Simulation summary

Within r²SCAN-D4//ωB97X-D3(BJ), the gas-phase ion-pair formation e⁻ + GeMe2(vinyl) → GeMe2⁺ + C2H3⁻ + e⁻ (remark: not checked against measurements) is found to have a thermochemical threshold energy at 0 K of 9.74 eV.

Within RPBE-D3//r²SCAN+rVV10, CNMe adsorbed on hydroxylated α-Al2O3(0001), with 15.3 bridging OH per nm² (molecular adsorption, coverage 0.73 nm⁻²) (remark: not checked against measurements) is found to have an adsorption energy (negative if bound) of -0.44 eV.

One Cl2 molecule in porous organosilicate glass (SiCOH) with two methyl groups to three Si (modelled as Si27C18O45H54) (at one cell's bottleneck, centred 3.03 Å from the nearest atom of the undisturbed glass, closest contact Cl to H 2.64 Å) was studied in r²SCAN+rVV10 (remark: not checked against measurements; the glass is a bond-switching model; for the intact gas, which may also react with the glass; a lower path may be missing), where its barrier to permeation (highest point of the easiest path through the glass, relative to the free gas) equals -0.31 eV, its barrier to diffusion (highest point of the easiest path through the glass, relative to the lowest site) equals 0.12 eV and its zero-point correction to the barrier to permeation equals 0.01 eV.

the gas-phase reaction Ru(chd)(CO)2 + Si(CH3)(OSiH3)3 → Ru(Si(OSiH3)3)(CH3)(chd)(CO)2 (second reactant: a molecular model of a methyl; surface modeled: a low-k organosilicate; chd: 1,3-cyclohexadiene) was studied in r²SCAN-D4//ωB97X-D3(BJ) (remark: not checked against measurements), where its activation enthalpy at 298 K (from separated reactants, singlet path) equals 38.1 kJ/mol.

Within harmonic transition-state theory on optB88-vdW//rev-vdW-DF2, the reaction SiHN(CH3)2* → SiN(CH3)2* + H* on Si-terminated ZrSi2(021) (axes c < a < b) (remark: the same calculation in rev-vdW-DF2 missed its lab check on barriers) is found to have a log10 of the forward rate constant in s⁻¹ (200 °C) of 10.9, a log10 of the forward rate constant in s⁻¹ (300 °C) of 11.3, a log10 of the forward rate constant in s⁻¹ (400 °C) of 11.7 and a log10 of the backward rate constant in s⁻¹ (300 °C, per site at unit coverages) of 5.6.

a cluster of 3 molybdenum atoms on the (101) face of α-cristobalite SiO2 bearing 4.9 NH2 groups per square nanometer was studied in r²SCAN+rVV10 (remark: the surface is metastable, as it has a lower form; this method missed its lab check; reactions weren't searched for, so a lower one may exist), where its energy of a form that breaks surface bonds, relative to the lowest intact form equals -1.38 eV.

the loss of one N(CH3)2 ligand from Al(N(CH3)2)3Cl* to form Al(N(CH3)2)2Cl* + N(CH3)2* on the Al-terminated RuAl(100) facet was studied in optB88-vdW//rev-vdW-DF2 (remark: the same calculation in rev-vdW-DF2 missed its lab check), where its activation barrier from the adsorbed reactant equals 0.62 eV.

the Σ9 (221)[1-10] symmetric tilt grain boundary in CsCl-type IrAl was studied in r2SCAN meta-GGA (remark: not checked against measurements), where its work of separation equals 3.36 J/m².

Within HSE06-D3(BJ)//r²SCAN+rVV10, the reaction Cl* + H* → HCl(g) (recombinative desorption) with one atom from each of two neighbouring top atoms that aren't dimerised (SiH-Cl and GeH-H) on 2×1-reconstructed Si(001), otherwise H-terminated (periodic surface cell, 2.36 nm²) (remark: not checked against measurements) is found to have a reaction energy (to the separated products) of 0.79 eV, a reaction energy (to the adsorbed products, before desorption) of 0.61 eV and a desorption energy of the gaseous product of 0.18 eV.

Within transition-state theory on optB88-vdW//r²SCAN+rVV10, the reaction HfCl4 → HfCl4* (between the inhibitors) at a full inhibitor layer of (dimethylamino)trimethylsilane (bound by SiMe3(NMe2) + H* → SiC3H9* + C2H7N; 3.4 per nm²), less one molecule per cell, on amorphous InGaZnO4 with 6.9 OH per nm² (1.16 nm² cell, gas at 10 Pa) (remark: not checked against measurements; from a constrained structure, not a true saddle; one patch of a glass that a learned potential made; the slab has a lower form; the top may be a constrained point on the way into the layer; with estimated vibrations) is found to have a log10 of the net rate per site in s⁻¹, ignoring competing reactions (150 °C) of 1.8, a log10 of the net rate per site in s⁻¹, ignoring competing reactions (250 °C) of 1.3 and a log10 of the net rate per site in s⁻¹, ignoring competing reactions (350 °C) of 1.0.

The etch step *Ga + *OH + HCl(g) → *Ga-Cl + H2O(g) (HCl turning OH into H2O) on GaN(0001) with three OH and one H2O per four top-layer Ga atoms, one on each (1.05 nm^2 surface supercell) was studied in r²SCAN+rVV10 (remark: other bonds change too; the polar slab has an unscreened field; the saddle covers only a later part of the step; the saddle may be that of another motion; the surface is metastable, as it has a lower form), where its Ga-Cl distance at the transition state (a bond that the reaction forms) equals 3.51 Å, its O-H distance at the transition state (a bond that the reaction forms) equals 1.01 Å, its Cl-H distance at the transition state (a bond that the reaction breaks) equals 1.94 Å, its O-Ga distance at the transition state (a bond that the reaction breaks) equals 1.92 Å and its lower bound on the transition state's imaginary frequency equals 56 cm-1.

Within PBEsol on HSE06 geometries, interstitial Fe in zinc-blende SiGe in F-43m (an ordered alloy, charge +1, spin 3/2, about C3v symmetry, nucleus: Si with 4 Ge at 2.40 Å, 4.62 Å from the atom with the most spin, mean of 3 alike) (remark: the isotropic part lacks core polarization) is found to have an isotropic ²⁹Si hyperfine coupling a of -1.98 MHz and an axial ²⁹Si hyperfine coupling b (A∥ = a + 2b) of -0.36 MHz.

Within DFT-LDA, a parallel bilayer of H-MoTe2 midway between AbA BcB and AbA CaC stacking (at +1% biaxial strain, sites lettered from the bottom, anions in capitals) (remark: not checked against measurements) is found to have an energy relative to AbA BcB stacking of 28.21 meV per unit cell and an interlayer spacing between the facing atomic planes of 3.488 Å.

Within transition-state theory on optB88-vdW//r²SCAN+rVV10, the reaction Ru(EtCp)2 → Ru(EtCp)* + EtCp* (Ru(EtCp)2 = bis(ethylcyclopentadienyl)ruthenium) at a full inhibitor layer of 1,3-dimethylimidazol-2-ylidene (bound by IMe → C5H7N2* + ½ H2; 3.4 per nm²) on clean Cu(111) (surface cell area 1.48 nm², p = 10 Pa) (remark: not checked against measurements; a surface atom is drawn up, over an unknown barrier; from a constrained structure, not a true saddle; the final products' energy is unknown; with estimated vibrations) is found to have a log10 of the net rate per site in s⁻¹, ignoring competing reactions (150 °C) of -33.4, a log10 of the net rate per site in s⁻¹, ignoring competing reactions (250 °C) of -27.2 and a log10 of the net rate per site in s⁻¹, ignoring competing reactions (350 °C) of -22.8.

the gas-phase dissociation Hf(NMe2)2 → Hf(NMe2) + NMe2 was studied in ωB97M-V//ωB97X-D3(BJ) (remark: not checked against measurements), where its bond dissociation energy at 0 K equals 3.89 eV.

Within LC-ωPBE-D3(BJ)/SMD//B3LYP-D4, the wet-etch step in which aqueous HF2⁻ breaks the Si-N bond of the SiCN cluster model Si(NH2)3-NHSi(CH3)3 (extra explicit waters: 3, etchant: 1 M, mechanism: associative) (remark: this method missed its lab check) is found to have a Gibbs energy of the reactant complex relative to the separated reactants (25 °C) of 9.5 kJ/mol, a Gibbs energy of the first transition state relative to the separated reactants (Si-F forms, 25 °C) of 30.6 kJ/mol, a Gibbs energy of the first intermediate relative to the separated reactants (adduct, 25 °C) of -20.4 kJ/mol, a Gibbs energy of the second intermediate relative to the separated reactants (adduct, 25 °C) of 19.7 kJ/mol, a Gibbs energy of the third transition state relative to the separated reactants (H transfer, 25 °C) of 22.2 kJ/mol and a Gibbs energy of the third intermediate relative to the separated reactants (adduct, 25 °C) of 1.9 kJ/mol.

N on P's site next to a vacancy of In in zinc-blende InP in F-43m (in its lowest form at each charge) was studied in r2SCAN meta-GGA, where its lowest principal value of the elastic dipole (positive if it expands the crystal) (charge -2, Fermi level at the valence band top) equals -17.4 eV, its middle principal value of the elastic dipole (positive if it expands the crystal) (charge -2, Fermi level at the valence band top) equals -13.6 eV and its highest principal value of the elastic dipole (positive if it expands the crystal) (charge -2, Fermi level at the valence band top) equals -7.8 eV.

Within scalar-relativistic MP2, an isolated pair of neutral F and Au atoms (lowest electronic state found, relative to the separate atoms) (remark: not checked against measurements) is found to have an interaction energy (0.6 Å apart) of 586.4 eV, an interaction energy (0.7 Å apart) of 334.7 eV, an interaction energy (0.8 Å apart) of 198.4 eV, an interaction energy (0.9 Å apart) of 119.8 eV, an interaction energy (1 Å apart) of 72.07 eV and an interaction energy (1.1 Å apart) of 42.23 eV.

Within rev-vdW-DF2//r²SCAN+rVV10, RuO4 adsorbed on a free monolayer of MoS2 (coverage 0.72 per nm², intact) (remark: not checked against measurements) is found to have an adsorption energy (negative if bound) of -0.33 eV.

B on Al's site in GaAl7N8 in Cm (an ordered alloy, on the 4b site with 4 N neighbours at a mean 1.89 Å) was studied in r²SCAN with HSE06 band edges (remark: a charge may not be stable; a further charge may be stable), where its highest stable charge equals 1 e and its lowest stable charge equals 0.00 e.

Within transition-state theory on HSE06-D3(BJ)//r²SCAN+rVV10, the reaction H* + H* → H2(g) (recombinative desorption) at two neighbouring top atoms (Si-H and Si-H) on 4H-SiC(0001):H (periodic surface cell, 0.98 nm²) (remark: r2SCAN+rVV10 missed its lab check on barriers; a spin crossing wasn't calculated) is found to have a log10 of the rate constant of crossing the barrier in s⁻¹ (1100 °C) of 3.3, a log10 of the rate constant of crossing the barrier in s⁻¹ (1350 °C) of 5.2 and a log10 of the rate constant of crossing the barrier in s⁻¹ (1600 °C) of 6.6.

An Al atom (bonded to 2 C and Cl, and to N of the surface) of intact adsorbed AlMe2Cl on β-Si3N4(0001) surface with 6.0 NH2 and 6.0 NH groups per nm² (adsorbate coverage of 0.67 per nm²) was studied in r²SCAN ΔSCF on r²SCAN+rVV10 geometries (remark: its lab check passed, but had no case like this; its calibration, in a metal, may not carry over), where its core-level Al 2p3/2 binding energy (from the vacuum level of the adsorbate-free surface, calibrated to one measured line) equals 77.04 eV.

Within r²SCAN+rVV10 on rescaled r²SCAN geometries, O hopping between interstitial positions in AlSc in Pm-3m (remark: not checked against measurements) is found to have a migration barrier for diffusion in three dimensions (without zero-point energy) of 2.35 eV and a migration barrier for diffusion in three dimensions (with zero-point energy from r2SCAN) of 2.34 eV.

an O atom in an interstitial site of the asymmetric 86° (8 -9 1 5)/(4 -3 -1 -15) GB in hcp Ru (MLIP stability rank 89/143 (rank 1 most stable), solute coverage 0.97 atoms/nm²) was studied in r2SCAN meta-GGA (remark: may depend on the cell's size), where its shortest O-Ru distance equals 1.91 Å, its Bader charge of the O solute equals -0.99 e and its Voronoi volume of the O solute equals 10.6 Å³.